DFT results

compound & case & theory & remark & result \\
\hline
α-cristobalite SiO2(101) surface with a single-silanol density of 4.9 nm⁻² & reaction O-SiHMe(OEt)* + O3 → O-SiMe(OEt)(OOOH)* (oxidant's insertion; following O-H* + SiHMe(OEt)2 → O-SiHMe(OEt)* + EtOH; the grafted Si is bonded to one O of the surface), 1.63 nm² cell & rev-vdW-DF2//r²SCAN+rVV10 & not checked against measurements; one determinant describes ozone poorly & E_a from the adsorbed state 0.20 eV; apparent activation energy (TS relative to the separated reactants) -0.05 eV; barrier for the reverse reaction 3.42 eV; ΔE‡_overall, largest rise from any state to a subsequent one 0.20 eV \\
NH3* dissociation into NH2* + H* on the Ir(211) surface at an acac coverage of 1.6 nm⁻² & 1.82 nm² cell, acac: acetylacetonate & optB88-vdW//rev-vdW-DF2 & the same calculation in rev-vdW-DF2 missed its lab check on clean surfaces' barriers; the layer has a lower arrangement that the search missed; counts from the reactant's rearranged layer; the search may have missed a lower arrangement of the layer; any barrier to entering the layer is left out & transition-state energy relative to the gas-phase reactant -0.25 eV \\